ordered Hf<sub>0.5</sub>Zr<sub>0.5</sub>O<sub>2</sub> (#7), (Al<sub>Zr</sub> + Ta<sub>Hf</sub>) complex, polar orthorhombic phase, alternating Hf/Zr (001) layers, charge state -2 by r2SCAN (remark: such values missed their lab check) → initial-state O 1s core-level shift ΔE<sub>B</sub> with respect to the perfect crystal for the atom at 4.2 Å from the defect centre -0.62 eV